First-principles data

formula & symmetry & method & result \\
\hline
Ga2 In7 Sn2 & C2/m & r²SCAN & 5s orbital population per In atom (occupied states) 1.3; mean energy of the filled indium 5s states measured from the Fermi level -4.62 eV; 5p orbital population per In atom (occupied states) 1.7; mean energy of the filled indium 5p states measured from the Fermi level -3.68 eV; 4s orbital population per Ga atom (occupied states) 1.4; mean energy of the filled gallium 4s states measured from the Fermi level -5.28 eV \\
Cs2SnIBrCl2 & I4mm & r2SCAN+rVV10 & 5p orbital population per Cs atom (occupied states) 6.0; occupied Cs 5p band centre relative to the VBM -8.60 eV; 5s orbital population per Sn atom (occupied states) 1.9; occupied Sn 5s band centre relative to the VBM -5.67 eV; 5p orbital population per Sn atom (occupied states) 1.5; 5p orbital population per I atom (occupied states) 5.6 \\
F6 Pa1 Zn1 & Fm$\bar{3}$m & r²SCAN & 2p orbital population per F atom (occupied states) 5.5; occupied F 2p band centre relative to the VBM -6.62 eV \\
Ag4 As2 Sr1 & R$\bar{3}$m & r²SCAN & 4d orbital population per Ag atom (occupied states) 9.9; mean energy of the filled silver 4d states measured from the Fermi level -5.04 eV; 4s orbital population per As atom (occupied states) 1.8; mean energy of the filled arsenic 4s states measured from the Fermi level -11.21 eV; 4p orbital population per As atom (occupied states) 4.4; mean energy of the filled arsenic 4p states measured from the Fermi level -3.01 eV \\
Ba1 Pb4 Te5 & Immm & r2SCAN+rVV10 & 5p orbital population per Ba atom (occupied states) 6.0; occupied Ba 5p band centre relative to the VBM -12.88 eV; 6s orbital population per Pb atom (occupied states) 2.0; occupied Pb 6s band centre relative to the VBM -7.34 eV; 6p orbital population per Pb atom (occupied states) 1.8; 5s orbital population per Te atom (occupied states) 1.8 \\
SrCu6Al6 & Immm & r²SCAN & 3d orbital population per Cu atom (occupied states) 9.7; mean energy of the filled copper 3d states measured from the Fermi level -3.53 eV; 3p orbital population per Al atom (occupied states) 2.5; mean energy of the filled aluminum 3p states measured from the Fermi level -3.54 eV \\
Ag6 S2 Te1 & C2/c & r²SCAN & 3p orbital population per S atom (occupied states) 4.9; occupied S 3p band centre relative to the VBM -3.39 eV \\
As1 Sb1 Sc4 Se2 & P2/m & r²SCAN & 4s orbital population per As atom (occupied states) 1.6; mean energy of the filled arsenic 4s states measured from the Fermi level -11.64 eV; 4p orbital population per As atom (occupied states) 4.1; mean energy of the filled arsenic 4p states measured from the Fermi level -3.45 eV; 4p orbital population per Se atom (occupied states) 4.8; mean energy of the filled selenium 4p states measured from the Fermi level -4.93 eV \\
Ag1 Cu1 Ga2 Po2 Se2 & C2 & r2SCAN+rVV10 & 3d orbital population per Cu atom (occupied states) 9.8; mean energy of the filled copper 3d states measured from the Fermi level -2.04 eV; 4d orbital population per Ag atom (occupied states) 9.8; mean energy of the filled silver 4d states measured from the Fermi level -4.05 eV; 4s orbital population per Ga atom (occupied states) 1.2; mean energy of the filled gallium 4s states measured from the Fermi level -7.13 eV \\
Cr1 Mn4 V5 & P4/mmm & r²SCAN & 3d orbital population per V atom (occupied states) 3.9; mean energy of the filled vanadium 3d states measured from the Fermi level -1.92 eV; 3d orbital population per Cr atom (occupied states) 5.2; mean energy of the filled chromium 3d states measured from the Fermi level -1.66 eV; 3d orbital population per Mn atom (occupied states) 5.8; mean energy of the filled manganese 3d states measured from the Fermi level -2.43 eV \\
Co1 Pt3 Te8 & C2/m & r2SCAN+rVV10 & 3d orbital population per Co atom (occupied states) 8.0; mean energy of the filled cobalt 3d states measured from the Fermi level -1.88 eV; 5d orbital population per Pt atom (occupied states) 8.8; mean energy of the filled platinum 5d states measured from the Fermi level -4.27 eV; 5s orbital population per Te atom (occupied states) 1.9; mean energy of the filled tellurium 5s states measured from the Fermi level -11.89 eV \\
Ga2 Sn2 Zn1 & P4/mbm & r²SCAN & 3d orbital population per Zn atom (occupied states) 9.9; mean energy of the filled zinc 3d states measured from the Fermi level -7.60 eV; 4s orbital population per Ga atom (occupied states) 1.3; mean energy of the filled gallium 4s states measured from the Fermi level -6.17 eV; 4p orbital population per Ga atom (occupied states) 2.2; mean energy of the filled gallium 4p states measured from the Fermi level -3.46 eV \\
Ag4 Pd5 Pt1 & P4/mmm & r²SCAN & 4d orbital population per Pd atom (occupied states) 9.4; mean energy of the filled palladium 4d states measured from the Fermi level -2.18 eV; 5d orbital population per Pt atom (occupied states) 9.0; mean energy of the filled platinum 5d states measured from the Fermi level -3.05 eV; 4d orbital population per Ag atom (occupied states) 9.8; mean energy of the filled silver 4d states measured from the Fermi level -4.32 eV \\
As2 Th1 & Pnma & r²SCAN & 6d orbital population per Th atom (occupied states) 2.6; 5f orbital population per Th atom (occupied states) 0.6; mean energy of the filled thorium 5f states measured from the Fermi level -1.83 eV; 4s orbital population per As atom (occupied states) 1.6; mean energy of the filled arsenic 4s states measured from the Fermi level -10.46 eV; 4p orbital population per As atom (occupied states) 3.5 \\
monoclinic Lu$_{4}$Al$_{2}$O$_{9}$ & - & r²SCAN & 2p orbital population per O atom (occupied states) 5.0; occupied O 2p band centre relative to the VBM -2.02 eV \\
As3 Ca2 Pt7 Sc1 & I$\bar{4}$m2 & r²SCAN & 3d orbital population per Sc atom (occupied states) 1.8; mean energy of the filled scandium 3d states measured from the Fermi level -3.29 eV; 5d orbital population per Pt atom (occupied states) 9.0; mean energy of the filled platinum 5d states measured from the Fermi level -3.65 eV; 4s orbital population per As atom (occupied states) 1.7; mean energy of the filled arsenic 4s states measured from the Fermi level -12.24 eV \\